C5H7BrO2 (P212121) by r2SCAN+rVV10 => bulk modulus 12 GPa
YNbFe4 (F-43m) by r²SCAN => bulk modulus 118 GPa
Al4CuRh3 (Pmmm, no. 47) by r²SCAN => bulk modulus 192 GPa
Al3HfNiPt2Zr2 (Amm2, no. 38) by r²SCAN => bulk modulus 164 GPa
Sn4Te3Se (Cmmm) by r2SCAN+rVV10 => bulk modulus 48 GPa
Ca4Co3NiO24Si8 (P1, no. 1) by r2SCAN+U => bulk modulus 120 GPa
Co2GaSe4 (Fd-3m, no. 227) by r²SCAN => bulk modulus 90 GPa
CrO5Ti2 (P-1, no. 2) by r2SCAN+U => bulk modulus 204 GPa